Simulation summary

Task: estimate the r²SCAN on r²SCAN+rVV10 geometries result for a C atom (bonded to 3 H and Al; C-Al 1.99 Å) of intact adsorbed AlMe3 on clean monoclinic HfO₂(-111) slab (θ = 0.76 nm⁻²).
Answer: Bader charge of C (ground state) -0.64 e, Bader charge of C (with the core hole, counting its charge) -1.32 e and adsorbate's gain of Bader electrons with the core hole (which overstates the charge transfer) 0.12

Task: estimate the r²SCAN on r²SCAN+rVV10 geometries result for a C atom (in C5H13O2Si; bonded to 2 H and 2 C) of reacted Si(nPr)(OMe)3 (split into C5H13O2Si (on W) and CH3O (on W)) on adsorbate-free W (110) facet (θ = 0.67 nm⁻²) (remark: other products may be lower; a charge-transfer final state, so the main line may lie higher).
Answer: Bader charge of C (with the core hole, counting its charge) -1.07 e and adsorbate's gain of Bader electrons with the core hole (which overstates the charge transfer) 0.45

Q: What does r²SCAN give for interstitial Ag in 4H-SiC (4H polytype, charge +1, atom: C with 4 Si at 1.82 to 2.07 Å and 1 Ag at 2.11 Å, 2.1 Å from the defect)?
A: The Bader charge of C (ground state) is -2.50 e and the change in the Bader charge of C (from the perfect crystal) is 0.23 e.

Task: estimate the r²SCAN on r²SCAN+rVV10 geometries result for a C atom (in a molecule with no bond to the surface; bonded to H, C and 2 Co) of intact adsorbed dicobalt hexacarbonyl tert-butylacetylene on β-Si3N4(0001) with 6.0 NH2 and 6.0 NH per nm² (coverage 0.67 per nm²) (remark: less sure, as electrons probably drifted into a level that the hole pulls down).
Answer: Bader charge of C (with the core hole, counting its charge) -1.25 e and adsorbate's gain of Bader electrons with the core hole (which overstates the charge transfer) 0.07